Computed values

HSE06+D3 predicts that an isolated sheet of rhombohedral Br₆Cu₂Sn [R-3] (number of layers: 1) has a calculated band gap of 1.79 eV.
DFT (PBEsol) predicts that a neutral Cu interstitial in La4Pt3Cu [Pmm2] (32-atom cell) has a density of states within about 0.4 eV of the Fermi level of 0.749 states/eV per atom.